First-principles data

Ni2Si (space group Pnma), Cl migration by the interstitial mechanism / r2SCAN+rVV10 on rescaled r2SCAN geometries (remark: not checked against measurements; the small cell strains the interstitial, raising its energy; the small cell strains the saddle, raising its energy; an unconverged hop may be higher) / classical migration barrier in the [010] direction (no zero-point correction) 0.61 eV / energy barrier for [010] diffusion with zero-point vibrational energy from r2SCAN 0.61 eV
RhSi (space group Pnma), I migration by the interstitial mechanism, at rest I takes a site of Si and pushes that atom out / PBEsol on rescaled r2SCAN geometries (remark: not checked against measurements; the lowest interstitial has a host atom off its site, which may take a high barrier to reach; the small cell strains the interstitial, raising its energy; the small cell strains the saddle, raising its energy; a lower path may have been missed) / classical migration barrier in the [010] direction (no zero-point correction) 2.65 eV / energy barrier for [010] diffusion with zero-point vibrational energy from r2SCAN 2.64 eV
NiSi (space group Pnma), P migration by the interstitial mechanism, at rest P takes a site of Si and pushes that atom out / r2SCAN meta-GGA (remark: not checked against measurements; the lowest interstitial has a host atom off its site, which may take a high barrier to reach; in the undisturbed crystal it would dissolve less, bind to vacancies much more strongly and perhaps move faster; reaching this path from the most stable site may cost more) / classical migration barrier in the [010] direction (no zero-point correction) 1.63 eV / energy barrier to diffusion along [010] with zero-point correction 1.62 eV
IrSi (space group Pnma), Br hopping between interstitial positions, at rest Br takes a site of Si and pushes that atom out / r2SCAN meta-GGA (remark: not checked against measurements; the lowest interstitial has a host atom off its site, which may take a high barrier to reach; the small cell strains the interstitial, raising its energy; the small cell strains the saddle, raising its energy) / classical migration barrier in the [010] direction (no zero-point correction) 1.53 eV / energy barrier to diffusion along [010] with zero-point correction 1.52 eV